HSE06 (partly with r²SCAN force constants) + T-matrix and Boltzmann transport predicts that a Nb_C center in 4H-carborundum (4H, C(k) site, q = +1, off-center Nb, no phonon-carrier scattering, n_def = 1×10²⁰ cm⁻³, orientational average) (remark: the same calculation in r2SCAN missed its lab check on dopants that give free carriers; the defect's scattering is probably a little low; from a small supercell, whose images affect the defect strongly) has a κ_lat at 300 K with boundary scattering (L = 20 nm) of 20.6 W/(m·K), a κ_lat at 300 K with boundary scattering (L = 100 nm) of 36.6 W/(m·K) and a κ_lat at 300 K with boundary scattering (L = 1000 nm) of 58.4 W/(m·K).